Within r2SCAN on HSE06 geometries, the N–Si complex (N_O–Si_In) in bixbyite indium oxide (#206) (charge +3, spin 1/2, on the In site with 6 O at a mean 2.19 Å, about C1 symmetry, nucleus: In with 6 O at 2.12 to 2.31 Å, 3.21 Å from the atom with the most spin) (remark: the isotropic part lacks core polarization) is found to have a ¹¹⁵In isotropic hyperfine constant of 89.5 MHz and an axial component of the ¹¹⁵In hyperfine tensor, (A∥ − a_iso)/2 of 6.64 MHz.